First-principles data

Si₄Ti₅(100) surface (P4₁2₁2) by GGA-PBEsol => surface energy σ 2.31 J m⁻²
Rh2CdGe (P4/mmm), (001) surface by r²SCAN => surface energy σ 1.40 J m⁻²
In₁₇Mo₃O₃₆W(010) surface (P1) by r²SCAN => surface energy σ 1.16 J m⁻²
CuSb₂Y(103) surface (P4/nmm) by r²SCAN => surface energy σ 0.73 J m⁻²